According to r²SCAN, an In atom (bonded to 6 O; 3.78 Å from the defect) at an O vacancy holding one H (charge -1; as H on metal; the missing O was bonded to 1 In, 1 Ga and 2 Zn; nearest metals Ga at 1.5 Å, Zn at 1.9 Å, In at 2.0 Å, Zn at 2.7 Å and Zn at 2.8 Å) in amorphous In-Ga-Zn oxide (In:Ga:Zn = 5:1:6) (remark: such values missed their lab check, which had only other elements; a learned potential made the glass; it may ionize in a larger cell; metals trap two of the electrons, and in HSE06 such forms are almost never as stable as charge +1) has a QCC C_Q for In-115 of 182 MHz and an asymmetry parameter η of the electric field gradient tensor of 0.39. According to LAK on r²SCAN geometries, an In atom (bonded to 6 O; 3.70 Å from the defect) at interstitial H (charge -1; as H on metal; nearest metals In at 1.8 Å, In at 2.1 Å, In at 2.8 Å, In at 3.1 Å and In at 3.2 Å) in a-InZnO (In:Zn = 5:1) (remark: such values missed their lab check, which had only other elements; a learned potential made the glass; usually not the lowest form at this charge; the sign means little, as η is near 1) has a QCC C_Q for In-115 of 198 MHz.